First-principles data

## gaseous MnMe, name: methylmanganese
B2GP-PLYP-D3(BJ)//ωB97X-D3(BJ) results
remark: the quintet is spin-contaminated, so the true gap may differ much; a ground state's spin is unsure
electronic energy difference E(quintet) − E(septet): 0.12 eV

## single gas-phase pair of neutral Ne and Ge atoms, lowest electronic state found, spin-unrestricted
scalar-relativistic r²SCAN results
number of spin-up minus spin-down electrons with the atoms 1.6 Å apart: 2
number of spin-up minus spin-down electrons with the atoms 1.8 Å apart: 2
number of spin-up minus spin-down electrons with the atoms 2 Å apart: 2
number of spin-up minus spin-down electrons with the atoms 2.2 Å apart: 2
number of spin-up minus spin-down electrons with the atoms 2.4 Å apart: 2
number of spin-up minus spin-down electrons with the atoms 2.6 Å apart: 2

## polar orthorhombic ZrO2 (No. 29) with Y on 12.5% of cation sites, filling adjacent cation planes perpendicular to the b axis one after another, and compensating vacancies on 3.12% of O sites, stress-free, Zr28Y4O62 cell, single domain, axis 1 the long one and 3 along the polarization as counted from fluorite
hybrid DFT (HSE06) results
remark: not checked against measurements; the polar phase is strongly distorted; functionals disagree widely
e33 piezoelectric coefficient: -0.36 C m⁻²

## clean (110)-oriented InP surface, N atom (in C2H6N; bonded to 2 C, and to In of the surface) of the adsorbed product of the step Hf(NMe2)4 → Hf(NMe2)3* + NMe2*, coverage 0.68 per nm²
r²SCAN ΔSCF on r²SCAN+rVV10 geometries results
remark: its lab check passed, but had no case like this; the product may have lower forms
N 1s binding energy (referenced to the vacuum level of the adsorbate-free surface, calibrated to one measured line): 401.85 eV